Calculated properties

quaternary Heusler MnCoNiSn (space group F-43m)
functional: r2SCAN
unscreened plasma energy of free electrons: 5.83 eV
lowest plasmon: 14.56 eV
sunlight absorbed by an opaque piece: 48 %
daylight through a 10 nm film: 33 %
mean interband ε2 from 800 to 2500 nm: 3.9

WRuP (space group Pnma)
functional: r2SCAN
unscreened plasma energy of free electrons: 3.23 eV
least unscreened plasma energy over polarisations: 2.85 eV
sunlight absorbed by an opaque piece: 45 %
daylight through a 10 nm film: 14 %
width of hyperbolic range: 0.00 eV
mean interband ε2 from 800 to 2500 nm: 29

Ag7 Al5 Ba1 (space group Imm2)
functional: r2SCAN
unscreened plasma energy of free electrons: 4.05 eV
least unscreened plasma energy over polarisations: 3.65 eV
lowest plasmon: 8.69 eV
plasmonic quality −ε1/ε2 at 633 nm: 0.63
sunlight absorbed by an opaque piece: 30 %
daylight through a 10 nm film: 22 %

Hf3B2Bi (space group P63/mmc)
functional: r2SCAN
unscreened plasma energy of free electrons: 3.85 eV
least unscreened plasma energy over polarisations: 2.65 eV
lowest plasmon: 18.37 eV
plasmonic quality −ε1/ε2 at 633 nm: 0.17
sunlight absorbed by an opaque piece: 44 %
daylight through a 10 nm film: 27 %